DFT results

Be₂InGa₃Sn₂As₈ [#81] by HSE06 with spin-orbit coupling => electron density-of-states effective mass on the n side 0.30 m0, theoretical excess of the smallest direct bandgap over the fundamental bandgap 0.05 eV